Computed values

## 4H-SiC(0001), with one OH on each top Si atom, band of the torsion of OH bonded to Si (one mode per cell) at the reacting site after the step O-H* + Hf(NMe2)4 → O-Hf(NMe2)3* + HNMe2, 1.0 nm² cell
r2SCAN+rVV10 results
remark: an idealized termination; the product may have lower forms
ν̃_harm: 1030 cm^-1
harmonic frequency with H replaced by D: 733 cm^-1